Calculated properties

| crystal | space group | case | theory | result |
|---|---|---|---|---|
| HgCdSeS | Cc, no. 9 | - | r2SCAN+rVV10 | net magnetic moment 0.00 μB per atom |
| Fe6GeB2 | C2/m | (110) surface | DFT-r2SCAN | surface energy 2.00 J/m² |